DFT results

Hf2Os3IrGe2 (space group P-4m2) by r²SCAN → mean atomic volume 15.5 Å³/atom
K2BaO2 (space group I-42d) by r²SCAN → mean atomic volume 24.4 Å³/atom